Computed values

| crystal | system | theory | remark | result |
|---|---|---|---|---|
| surface reaction Si(CH₃)₂(OH)_ads → Si(CH₃)₂_ads + OH_ads over Mo(110) | - | optB88-vdW//rev-vdW-DF2 | not checked against measurements | reaction energy (each species adsorbed separately) -0.15 eV |
| reaction H2* + F* → HF* + H* on Si/Ti-terminated C54-TiSi2(131) (axes a < b < c) | - | r2SCAN+rVV10//rev-vdW-DF2 | not checked against measurements | reaction energy (each species adsorbed separately) 1.34 eV |
| decomposition CH₂C* → CHC* + H* over Si-terminated IrSi(011), indexed with b < a < c | - | RPBE//rev-vdW-DF2 | not checked against measurements | reaction energy (each species adsorbed separately) 0.53 eV |
| formation of cyclo[CCCCHCHCH]* and H* from cyclo[CCCHCHCHCH]* on the Si termination of tetragonal WSi₂(112) | - | rev-vdW-DF2 | not checked against measurements | reaction energy (each species adsorbed separately) -0.28 eV |
| non-crystalline SiO₂ with 1 mol of OH per 6 mol of Si (simulation cell Si₃₆O₇₅H₆) | reaction Si-OH + NH3 → Si-NH2 + H2O of one molecule with one Si-OH bond, lowest found in a search over such bonds | rev-vdW-DF2 on r2SCAN+rVV10 geometries | the same calculation in r2SCAN+rVV10 missed its lab check on reaction energies; the glass is a bond-switching model | reaction energy (from the free gas and the empty glass, with the by-product removed to the gas, negative if favourable) 0.35 eV |
| *BHN(C(CH₃)(NCH₃))(CH₃) → *Me-amd + *BH over Ni(111) | Me-amd: N,N'-dimethylacetamidinate | RPBE//rev-vdW-DF2 | not checked against measurements | reaction energy (each species adsorbed separately) 0.78 eV |
| decomposition of surface-bound Si₂ to 2 surface-bound silicon atoms on the Ru(0001) facet | - | r2SCAN+rVV10//rev-vdW-DF2 | not checked against measurements; an adsorbate's atoms are at most weakly bonded to each other | reaction energy (each species adsorbed separately) -0.22 eV |
| surface reaction CHCHCCH_ads → CHCHCC_ads + H_ads on single-crystal Cu(111) | - | r2SCAN+rVV10//rev-vdW-DF2 | not checked against measurements | reaction energy (each species adsorbed separately) 0.27 eV |
| amorphous SiO₂ with 4.1 OH/nm² | reaction O-H* + Ru(PhEt)(Et-chd) → O-Ru(PhEt)(Et-chd·H)* (Ru(PhEt)(Et-chd) = (1-ethyl-1,4-cyclohexadiene)(ethylbenzene)ruthenium) at a full inhibitor layer of trimethoxy(propyl)silane (bound by Si(nPr)(OMe)3 + H* → SiC5H13O2* + CH4O; 2.8 per nm²), less one molecule per cell,, 1.45 nm² cell | optB88-vdW//r2SCAN+rVV10 | not checked against measurements; one patch of a glass that a learned potential made; the slab has a lower form | reaction energy (from the separated reactants to the adsorbed products) -0.41 eV |
| amorphous Ta2O5 with 4.7 OH per nm² | reaction O-[C3H9Si]* + Ru(EtCp)2 → O-Ru(EtCp)* + [C3H9Si]EtCp (Ru(EtCp)2 = bis(ethylcyclopentadienyl)ruthenium) at a full inhibitor layer of (dimethylamino)trimethylsilane (bound by SiMe3(NMe2) + H* → SiC3H9* + C2H7N; 3.9 per nm²), less one molecule per cell,, 1.27 nm² cell | optB88-vdW//r2SCAN+rVV10 | not checked against measurements; one patch of a glass that a learned potential made; the slab has a lower form | reaction energy (from the separated reactants to the adsorbed products) 1.65 eV; reaction energy (from the separated reactants to the separated products) 2.77 eV |
| Cu₂O(100) with 5.6 bridging OH per 100 Å² (model for the native oxide on copper) | reaction [C4H12NSi]* + Ru(tmm)(CO)3 → [C4H12NSi]Ru(tmm)(CO)2* + CO (Ru(tmm)(CO)3 = tricarbonyl(trimethylenemethane)ruthenium) at a full inhibitor layer of bis(dimethylamino)dimethylsilane (bound by SiMe2(NMe2)2 + H* → SiC4H12N* + C2H7N; 1.4 per nm²), 1.43 nm² cell | optB88-vdW//r2SCAN+rVV10 | not checked against measurements | reaction energy (from the separated reactants to the adsorbed products) 0.42 eV; reaction energy (from the separated reactants to the separated products) 0.74 eV |
| fluorinated rutile SnO2(110), with 9.3 F per nm² | ligand transfer F* + AlCl(CH3)2 → CH3* + AlFCl(CH3), which hands CH3 to a top Sn atom (originally bonded to 5 O and 1 F), 1.29 nm² cell | rev-vdW-DF2//r2SCAN+rVV10 | not checked against measurements; other bonds change too; sensitive to the slab's thickness | reaction energy (from the separated reactants to the separated products) -1.56 eV; reaction energy (from the separated reactants to the adsorbed products, before desorption) -1.82 eV; desorption energy of the gaseous product 0.26 eV |